| formula | symmetry | case | functional | remark | result |
|---|---|---|---|---|---|
| amorphous In-Ga-Zn oxide (In:Ga:Zn = 5:1:6) | - | In atom (neighbours O at 2.11, 2.16, 2.18, 2.23, 2.31 and 2.36 Å; nearest metal Zn at 2.95 Å; 4.38 Å from the defect) at an O vacancy (charge +1; the missing O was bonded to 1 In, 1 Ga and 1 Zn; nearest metals Ga at 1.8 Å, Zn at 2.1 Å, In at 2.4 Å, Zn at 3.3 Å and Zn at 3.8 Å) | r²SCAN | a learned potential made the glass; it may ionize in a larger cell; this form is never the stable one in HSE06 | net s spin on the atom (in its PAW sphere) 0.002 electrons; net p spin on the atom (in its PAW sphere) 0.001 electrons; net d spin on the atom (in its PAW sphere) 0.000 electrons |
| amorphous indium gallium zinc oxide with an atomic ratio of In:Ga:Zn = 2:2:1 | - | Ga atom (neighbours O at 1.83, 1.86, 1.91, 1.94 and 2.19 Å; nearest metal Ga at 2.86 Å), melt-quench model no. 4, without defects | r²SCAN ΔSCF | not checked against measurements; a learned potential made the glass | core-level Ga 2p binding-energy shift (relative to its element's mean in the defect-free film) -0.19 eV |
| vacant O site near the interface of the Hf₀.₅Zr₀.₅O₂/SiO₂ stack on the (001) face of Si | - | 0.8 Å into the amorphous SiO2 from interface 3, the second interface of SiO2 with Hf0.5Zr0.5O2, at a site bonded to 1 Hf + 1 Si + 1 Zr | HSE | one site in one model; a metastable level; not converged with the cell's size; this method missed its lab check | vertical level above valence band of Si (charge +2 to +1) 1.69 eV; relaxation energy after the vertical transition (charge +2 to +1) 1.23 eV; mass-weighted displacement ΔQ between the charge states (+2/+1) 5.7 amu^½ Å |
| hydrogen–calcium neutral-atom pair in isolation | - | classical trajectories on the repulsive branch of the lowest potential curve found, at the stated c.m. energy | scalar-relativistic CCSD(T) | not checked against measurements; less sure, as one determinant describes the pair poorly | momentum-transfer cross section (at 100 eV) 0.839 Å²; momentum-transfer cross section (at 300 eV) 0.353 Å²; momentum-transfer cross section (at 1000 eV) 0.102 Å²; momentum-transfer cross section (at 3000 eV) 0.0267 Å² |
| antipolar orthorhombic (Pbca) ZrO2 with Ge on 12.5% of the cation sites, with the dopants clustered on neighbouring sites | - | stress-free, Zr28Ge4O64 cell | HSE06 on r²SCAN+rVV10 geometries | not checked against measurements | highest filled level relative to the polar Pca21 phase's (aligned at the anions) 0.17 eV; lowest empty level relative to the polar Pca21 phase's (aligned at the anions) -0.12 eV |
| aqueous cleavage of the Si-O bond of SiF3-OSi(CH3)3 (a cluster model of a silylated oxide or low-k film) by water | - | in neat water with 3 additional explicit waters, associative route | ωB97M-V/SMD//B3LYP-D4 | this method missed its lab check | Gibbs energy of the reactant complex relative to the separated reactants (25 °C) 23.4 kJ/mol; Gibbs energy of the first transition state relative to the separated reactants (2 Si-O bonds form, 25 °C) 65.3 kJ/mol; Gibbs energy of the first intermediate relative to the separated reactants (adduct, 25 °C) 27.4 kJ/mol; Gibbs energy of the second transition state relative to the separated reactants (Si-O breaks and H transfer, 25 °C) 45.7 kJ/mol; Gibbs energy of the second intermediate relative to the separated reactants (adduct, 25 °C) 26.2 kJ/mol; Gibbs energy of the third transition state relative to the separated reactants (H transfer, 25 °C) 31.0 kJ/mol |
| a-HfO₂ (6.7 OH/nm²) | - | reaction O-H* + HfI4 → O-HfI3* + HI at a full inhibitor layer of acetylacetone (enol) (bound by Hacac + OH* → C5H7O2* + H2O; 3.3 per nm²), 1.19 nm² periodic slab model | ωB97M-V//r²SCAN+rVV10 | not checked against measurements; a surface atom is drawn up, over an unknown barrier; an unconfirmed saddle; one patch of a glass that a learned potential made | transition-state energy (relative to the separated reactants) 0.62 eV; activation barrier (from the adsorbed state) 1.29 eV; shift of the transition-state energy by the inhibitor (inhibited less uninhibited surface, each at its best site) 2.88 eV |
| gas-phase reaction MoEtCl5 → MoCl5 + Et | - | - | a collision-limit estimate on ωB97M-V//PBE0-D3(BJ) | not checked against measurements; unsure, as CCSD(T) disagrees; at the collision or kT/h limit | log10 of an upper bound on the high-pressure rate constant in s⁻¹ (200 °C) 13.0 |
| PO/Ir(211) | - | - | optB88-vdW//rev-vdW-DF2 | the same calculation in rev-vdW-DF2 missed its lab check | formation energy (against H2O(g), PH3(g) and H2(g)) -2.46 eV |
| amorphous indium gallium zinc oxide with an atomic ratio of In:Ga:Zn = 2:1:1 | - | O atom (of a hydroxyl; neighbours Zn at 2.11 Å (which has 4 O), In at 2.22 Å (4 O), In at 2.26 Å (7 O); H at 0.967 Å; 0.97 Å from the defect) at interstitial H (charge -1; as a hydroxyl; nearest metals Ga at 2.4 Å, In at 2.5 Å, In at 2.6 Å, Zn at 2.7 Å and In at 3.0 Å) | HSE06 ΔSCF on r²SCAN geometries | a learned potential made the glass; it may ionize in a larger cell; metals trap two of the electrons, and in HSE06 such forms are almost never as stable as charge +1; without the cell's charged background, about 0.2 eV higher per unit of positive charge | core-level O 1s binding-energy shift (relative to its element's mean in the defect-free film) 0.62 eV |
| Si-terminated TiSi(210) (unit cell with b < c < a) with an adsorbed layer of SiH₃ | - | periodic surface cell of 0.97 square nanometres | r²SCAN+rVV10//rev-vdW-DF2 | not checked against measurements | mean formation energy per adsorbate (1.0 per nm², against SiH4(g) and H2(g)) -1.01 eV; mean formation energy per adsorbate (2.1 per nm², against SiH4(g) and H2(g)) -1.05 eV; mean formation energy per adsorbate (3.1 per nm², against SiH4(g) and H2(g)) -1.04 eV; mean formation energy per adsorbate (4.1 per nm², against SiH4(g) and H2(g)) -0.99 eV; mean formation energy per adsorbate (5.1 per nm², against SiH4(g) and H2(g)) -0.92 eV; mean formation energy per adsorbate (6.2 per nm², against SiH4(g) and H2(g)) -0.77 eV |
| Ta2C | P-3m1 | Mo migration by the vacancy mechanism, on Ta's site, paired with a vacancy of Ta | r²SCAN | - | magnetic moment of Mo (in the lowest state) 0.0 μB; relaxation volume (in the lowest state) -4.3 Å³; shortest Mo-C distance (in the lowest state) 2.12 Å |
| monoclinic gallium sesquioxide | - | interstitial Au, each chemical potential set to the energy per atom of the pure element | rev-vdW-DF2 with HSE06 band edges | a lower state may be missing; not checked against measurements | formation energy with Fermi level in mid gap 4.15 eV; most stable charge with Fermi level in mid gap 1 e |
| 4H-carborundum | P6₃mc | N-on-C substitution next to a F-on-C substitution, 4H polytype, charge 0, C1 symmetry, atom: the defect's N, with 3 Si as neighbours | r²SCAN | - | single-atom (Einstein) wavenumber (stiffest axis, with all other atoms held) 813 cm-1; single-atom (Einstein) wavenumber (middle axis, with all other atoms held) 716 cm-1; single-atom (Einstein) wavenumber (softest axis, with all other atoms held) 506 cm-1 |
| (111) twinning interface in monoclinic ZrO₂ | - | - | r²SCAN | - | radius of the largest interstitial hole, to the nearest nucleus 2.20 Å |
| interstitial O at the Σ3 (112)[1-10] symmetric tilt grain boundary in RuAl with the CsCl structure | - | A = 0.87 nm² per solute | RPBE | not checked against measurements | Rice-Wang change in the work of separation per solute atom (negative if embrittling) (solute at its most stable site on either fracture surface) -2.16 eV |
| Si2H6 adsorbed on β-Si3N4(0001) with 6.0 OH and 6.0 NH per nm² | - | coverage 0.67 per nm², intact | r²SCAN+rVV10 | not checked against measurements; the surface is metastable, as it has a lower form | adsorption energy (negative if bound) -0.38 eV |
| α-cristobalite SiO2(101) with 4.9 single silanols per nm² | - | C atom (in CH3; bonded to 3 H, and to Si of the surface) of reacted GaMe (split into GaHO (with OH from the slab, with no bond to the surface) and CH3 (on Si)), coverage 0.61 per nm² | HSE06 ΔSCF on r²SCAN+rVV10 geometries | not checked against measurements; other products may be lower | core-level C 1s binding-energy shift (relative to C bonded to 3 H and Ga in gaseous GaMe) 0.53 eV |
| gas-phase dissociative ionization e⁻ + GaCpCl2 → GaCl2⁺ + Cp + 2 e⁻ | - | - | ωB97M-V//ωB97X-D3(BJ) | not checked against measurements | thermochemical threshold energy at 0 K 10.71 eV |
| rutile-structured TiO₂ | - | (110) epilayer, strain = 25% of the pseudomorphic value on IrO₂, SG P42/mnm, ideal rutile axes a ≤ b | LDA | the same calculation in r2SCAN+rVV10 missed its lab check; functionals disagree on whether it's polar; r2SCAN+rVV10 missed a lab check of how strain shifts anatase's soft mode; undoped rutile TiO2 comes out much too soft | soft-mode frequency along a 108 cm-1; soft-mode frequency along b 108 cm-1; soft-mode frequency along c 59 cm-1; soft-mode share of the ionic permittivity along a 0.50; soft-mode share of the ionic permittivity along b 0.50; soft-mode share of the ionic permittivity along c 0.99 |
| gas-phase ion-pair production with cation rearrangement (e⁻ + C₂H₅Cl → CH₂ClCH₂⁺ + H⁻ + e⁻) | - | parent molecule: chloroethane | r²SCAN-D4//ωB97X-D3(BJ) | not checked against measurements | thermochemical threshold energy at 0 K 11.10 eV |
| the reaction Co(acac)3(g) + 2 SiHCl3(g) + 13/2 H2(g) → CoSi2(s) + 2 CH2CO(g) + 5 C2H4(g) + CO(g) + 6 HCl(g) + 3 H2O(g) | - | acac: acetylacetonate | RPBE//rev-vdW-DF2 | this method missed its lab check, putting depositions too far uphill | electronic reaction energy 6.63 eV; reaction free energy with each gas at 1 bar (200 °C) 0.32 eV; reaction free energy with each gas at 1 bar (300 °C) -1.00 eV; reaction free energy with each gas at 1 bar (400 °C) -2.29 eV |
| amorphous In-Ga-Zn oxide (In:Ga:Zn = 3:2:1) | - | O atom (bonded to 3 In; to 4 In without the defect; 2.36 Å from the defect) at an O vacancy holding two H (charge +2; as one H on metal and a hydroxyl; the missing O was bonded to 2 In and 1 Zn; nearest metals In at 1.9 Å, Zn at 2.3 Å, In at 2.6 Å, Ga at 2.9 Å and Ga at 3.3 Å) | r²SCAN | not checked against measurements; a learned potential made the glass; without the cell's charged background, about 0.2 eV higher per unit of positive charge; with the core hole its sign may differ | initial-state O 1s binding-energy shift (relative to its element's mean in the defect-free film) 0.69 eV; initial-state O 1s binding-energy shift (relative to the same atom without the defect) 0.16 eV |
| a-InGaZnO₄ obtained at a quenching rate of 270 K ps⁻¹ | - | Ga atom (neighbours O at 1.83, 1.85, 1.87 and 1.93 Å; nearest metal Zn at 3.19 Å; 2.29 Å from the defect) at interstitial H (charge 0; as H on metal; nearest metals Zn at 1.8 Å, Ga at 2.3 Å, Zn at 2.4 Å, Ga at 2.5 Å and Ga at 3.3 Å) | LAK on r²SCAN geometries | a learned potential made the glass; the structure isn't a minimum in HSE06; this form is never the stable one in HSE06 | net s spin on the atom (in its PAW sphere) -0.004 electrons; net p spin on the atom (in its PAW sphere) -0.006 electrons; net d spin on the atom (in its PAW sphere) 0.000 electrons |
| yttrium and fluorine co-doped monoclinic HfO₂ (P21/c) with cation-site and anion-site dopant fractions of 12.5% and 6.25% respectively | - | fully relaxed, single Hf₂₈Y₄O₆₀F₄ SQS | HSE06 on r²SCAN+rVV10 geometries | not checked against measurements | calculated band gap (counting any defect levels) 5.83 eV |
| the gas-phase reaction AgCl(PH3) → AgCl + PH3 | - | - | a collision-limit estimate on PBE0-D3(BJ) | not checked against measurements | log10 of an upper bound on the high-pressure rate constant in s⁻¹ (200 °C) 2.4; log10 of an upper bound on the high-pressure rate constant in s⁻¹ (300 °C) 5.0; log10 of an upper bound on the high-pressure rate constant in s⁻¹ (400 °C) 6.8 |
| bare Rh(111) | - | C atom (bonded to 3 H, and to Rh of the surface) of intact adsorbed AlMe2Cl, coverage 1.01 per nm² | RPBE ΔSCF on r²SCAN+rVV10 geometries | not checked against measurements; partly dissociated, with a bond stretched by over 18%; at best metastable, as a reacted form is lower | core-level C 1s binding-energy shift (relative to C bonded to 3 H and Al in gaseous AlMe2Cl, after adding the adsorbate-free surface's work function) -1.31 eV |
| C-doped (11-24)[1-100] symmetric tilt grain boundary in hcp Ru | - | solute concentration per unit boundary area: 1.55 nm⁻² | RPBE | the same calculation in r2SCAN missed its lab check | segregation energy from its most stable site in bulk Ru (negative if bound) (most stable site) -1.26 eV |
| gas-phase abstraction Pt(MeCp)(CH3)3 + H → Pt(MeCp)(CH2)(CH3)2 + H2 | - | - | transition-state theory with Eckart tunneling on PW6B95-D3(BJ)//ωB97X-D3(BJ) | not checked against measurements | log10 of the rate constant in cm³ molecule⁻¹ s⁻¹ (100 °C, high-pressure limit) -13.9; log10 of the rate constant in cm³ molecule⁻¹ s⁻¹ (200 °C, high-pressure limit) -13.4; log10 of the rate constant in cm³ molecule⁻¹ s⁻¹ (300 °C, high-pressure limit) -13.0; log10 of the rate constant in cm³ molecule⁻¹ s⁻¹ (400 °C, high-pressure limit) -12.6 |
| rutile-type TiO₂ with 1 Ce substituted for Ti per 8 formula units | - | stress-free, space group Cm, the ideal rutile cell's axes a ≤ b | PBEsol on r²SCAN+rVV10 geometries | this method missed its lab check; its symmetry isn't settled | optical permittivity along a 6.70; optical permittivity along b 6.70; optical permittivity along c 8.09 |
| gas-phase reaction B(OEt)3 + NH3 → B(NH2)(OEt)2 + EtOH | - | - | CCSD(T)//PBE0-D3(BJ) | not checked against measurements; the barrier from the reactants' complex may be much higher | activation enthalpy at 298 K (one step, from separated reactants) 105.5 kJ/mol |
| ZnO (P63mc) with Zr on 2.78% of the Zn sites (1.2×10²¹ cm⁻³) | - | periodic array of neutral dopants, at the undoped r2SCAN lattice, no spin-orbit coupling | r²SCAN | not checked against measurements | mean energy of the Zr d level in the conduction band (above the valence band edge) 4.17 eV; bottom of the Zr d level in the conduction band (above the valence band edge) 4.05 eV; top of the Zr d level in the conduction band (above the valence band edge) 4.24 eV; filling of the Zr d level in the conduction band 0.0 %; share on Zr of the Zr d level in the conduction band 70 % |